{"compound": "reaction Co(CH3CH(CH3)NC(CH2)NCH(CH3)CH3)(iPr-amd)* → Co(iPr-amd)* + CH3CH(CH3)NC(CH2)NCH(CH3)CH3* on Co/Si-terminated CoSi2(110)", "system": "iPr-amd: N,N'-diisopropylacetamidinate", "method": "rev-vdW-DF2", "remark": "this method missed its lab check; no saddle was found on the path", "E_a along the proposed path (from the adsorbed reactant) [eV]": 0.15}
{"compound": "reaction Co(iPr-dad)2* → Co(iPr-dad)* + iPr-dad* on Co/Si-terminated CoSi(100) precovered with 2.6 CH3 per nm²", "system": "1.56 nm² cell, iPr-dad: 1,4-diisopropyl-1,4-diazabutadiene", "method": "rev-vdW-DF2", "remark": "this method missed its lab check on clean surfaces' barriers; the program warned about an electronic state; no saddle, and the path may rise further", "E_a along the proposed path (from the adsorbed reactant) [eV]": 1.73}
{"compound": "the reaction MoOCl3* → MoOCl2* + Cl* on Mo(321)", "method": "r2SCAN+rVV10//rev-vdW-DF2", "remark": "the same calculation in rev-vdW-DF2 missed its lab check; it probably has a faster way to split; no saddle, as the path falls straight to the products", "E_a along the proposed path (from the adsorbed reactant) [eV]": 0.02}
{"compound": "loss of one Cl atom from adsorbed RhCl(PF3)2 to the Rh(211) surface, leaving Rh(PF3)2* and Cl*, at a silicon precoverage of 4.5 atoms per nm²", "system": "1.78 nm² cell", "method": "r2SCAN+rVV10//rev-vdW-DF2", "remark": "the same calculation in rev-vdW-DF2 missed its lab check on clean surfaces' barriers; a bond is so stretched that an adsorbate may be little more than its pieces; it may split as it lands; the barrier may be far too high, as the path may not begin at the reactant's lowest pose; the barrier may be far too high, as the top wasn't joined to the reactant; no saddle, as the path falls straight to the products; the slab's lower magnetic state isn't used", "E_a along the proposed path (from the adsorbed reactant) [eV]": 0.27}
{"compound": "the reaction Hf(NH3)Cl4* → HfCl4* + NH3* on Hf/N-terminated HfN(100)", "method": "rev-vdW-DF2", "remark": "this method missed its lab check; no saddle was found on the path", "E_a along the proposed path (from the adsorbed reactant) [eV]": 1.15}
{"compound": "the reaction Zn(C2H5)2* → Zn(C2H5)* + C2H5* on Ni(111)", "method": "r2SCAN+rVV10//rev-vdW-DF2", "remark": "the same calculation in rev-vdW-DF2 missed its lab check; it probably has a faster way to split; no saddle, as the path falls straight to the products", "E_a along the proposed path (from the adsorbed reactant) [eV]": 0.06, "maximum energy along the proposed reaction path, relative to the gas-phase reactant [eV]": -1.42}
{"compound": "reaction Al(CH3CH(CH2)CH3)(CH3)* → Al(CH3CH(CH2)CH3)* + CH3* on Al-terminated D023-ZrAl3(110)", "method": "optB88-vdW//rev-vdW-DF2", "remark": "the same calculation in rev-vdW-DF2 missed its lab check; no saddle, as the path falls straight to the products; the top lies below the separated reactants or products", "E_a along the proposed path (from the adsorbed reactant) [eV]": -0.02}
{"compound": "fragmentation of surface-bound Mo(HBr)NBr3 into surface-bound MoNBr3 and HBr on the (001) face of beta-Mo2N terminated by molybdenum and nitrogen", "method": "rev-vdW-DF2", "remark": "this method missed its lab check; the program warned about an electronic state; no saddle was found on the path", "E_a along the proposed path (from the adsorbed reactant) [eV]": 0.33}
{"compound": "reaction Co(tmeda)Cl* → CoCl* + tmeda* on Co(0001)", "system": "tmeda: tetramethylethylenediamine", "method": "rev-vdW-DF2", "remark": "this method missed its lab check; a pose with a barely broken bond is lower; no saddle, and the path may rise further", "E_a along the proposed path (from the adsorbed reactant) [eV]": 1.01}
{"compound": "dissociation of Mo((CH3)3CN)2* into Mo((CH3)3CN)* and (CH3)3CN* on Si-terminated Mo5Si3(110)", "method": "RPBE//rev-vdW-DF2", "remark": "no saddle, as the path falls straight to the products", "E_a along the proposed path (from the adsorbed reactant) [eV]": 0.03}
{"compound": "SiH2I2* dissociation to SiH2I* and I* on CH3CH(CH3)O-precovered (4.4 nm⁻²), Si-terminated C54-TiSi2(111)", "system": "1.36 nm² cell", "method": "rev-vdW-DF2", "remark": "this method missed its lab check on clean surfaces' barriers; the surface itself rearranges; the layer rearranges into a lower form than its reference; an adsorbed state may be short-lived; the layer has a lower arrangement that the search missed; counts from the reactant's rearranged layer; the top may be too high, as its layer is in a higher form than the reactant's; the search may have missed a lower arrangement of the layer; getting through the layer probably has a higher barrier; no saddle, and the path may rise further", "E_a along the proposed path (from the adsorbed reactant) [eV]": 1.23}
{"compound": "dissociation of adsorbed SiH(CH3)2 into adsorbed Si(CH3)2 and H on Pt(111)", "method": "optB88-vdW//rev-vdW-DF2", "remark": "the same calculation in rev-vdW-DF2 missed its lab check; no saddle was found on the path; the top lies below the separated reactants or products", "E_a along the proposed path (from the adsorbed reactant) [eV]": -0.01}